rVV10 gives Hf2TiS3Se3 in P3m1, #156 (remark: doubtful: the gap is so narrow that the bands may be inverted) a me* of 0.99 mₑ.

rVV10 gives CuZnCl3 in Cmc21 a me* of 0.33 mₑ.

mBJ gives Rb3SO4F in P-43m a me* of 0.58 mₑ.

LAK predicts that MgCd3SeTe3 in Pm, #6 has a me* of 0.14 mₑ.